Computed values

According to r2SCAN+rVV10, the Mössbauer signal from 197Au nuclei in AuGaBi₃ [Ima2, orthorhombic] has a quadrupolar splitting for Au of 1.82 mm/s, a gold electric field gradient (V_zz) of 16.7 ×10²¹ V/m² and a quadrupole asymmetry parameter for gold of 0.37.

According to r2SCAN with spin–orbit coupling, K2TcBrCl5 [I4mm] has an orbital magnetic moment of technetium with spins along c of -0.023 μ_B, an orbital magnetic moment of bromine with spins along c of 0.005 μ_B, an orbital moment μ_L of Tc for spins parallel to the a axis of -0.005 μ_B and an orbital moment μ_L of Br for spins parallel to the a axis of 0.004 μ_B.

At the r2SCAN level, the Mössbauer signal from 189Os nuclei in Co₂PaOsO₈ [Cmmm, orthorhombic] shows an Os quadrupole coupling constant of 7.48 mm/s, an osmium electric field gradient (V_zz) of 10.5 ×10²¹ V/m² and a quadrupole asymmetry parameter for osmium of 0.27.

At the r2SCAN level, Mg₂IrIn [I4̄m2, tetragonal] shows an iridium electric field gradient (V_zz) of -9.62 ×10²¹ V/m², a quadrupole asymmetry parameter for iridium of 0.00, a magnitude of C_Q(Ir) of 190 MHz and a highest Ir NQR frequency of 94.9 MHz.